a-InGaZnO4 obtained at a quenching rate of 270 K ps⁻¹, O atom (bonded to 2 Ga and 1 Zn; 3.85 Å from the defect) at an O vacancy (charge +2; the missing O was bonded to 1 Ga and 2 Zn; nearest metals Ga at 2.0 Å, Ga at 3.0 Å, Zn at 3.0 Å, Zn at 3.0 Å and Ga at 3.1 Å); HSE06 on r2SCAN geometries (remark: such values missed their lab check; a learned potential made the glass; includes a lasting rearrangement of the glass); C_Q(¹⁷O) 5.72 MHz